First-principles data

r2SCAN+SOC run on RuRh2Al3 (P4/mmm), neutral B interstitial, 24-atom cell finished: density of states within about 0.4 eV of the Fermi level = 0.235 states/eV per atom
r2SCAN+D3(BJ)-ATM run on HgGa2Se3Te (P1) finished: calculated widest gap near the Fermi level = 1.210 eV, calculated gap between filled and empty levels = 1.210 eV
r²SCAN run on Ca3BiO6 (R-3), neutral Bi vacancy (site 2 of 2), 40 atoms per supercell, pure elements as reference (remark: doubtful: two programs disagree under PBEsol) finished: formation energy = 4.25 eV
HSE12s+SOC run on ScRu2Bi (Fm-3m), (110) surface, 6.8 Å film finished: calculated band gap = 0.00 eV
r2SCAN+D3(BJ) run on ordered Hf0.25Zr0.75S1.5Se0.5 (P2/m) finished: formation energy = -1.80 eV/atom
HISS run on Ta3Te4 (P63/m), (0001) surface, 5.3 Å film finished: calculated band gap = 0.00 eV
MACE-MPA-0 (machine-learned potential) run on Sc8P3S4O (R-3m), As substituting for P, 1 in 6 finished: substitution energy = 0.56 eV
HSE06 run on Zr2S (P63/mmc) finished: density of states within about 0.4 eV of the Fermi level = 0.348 states/eV per atom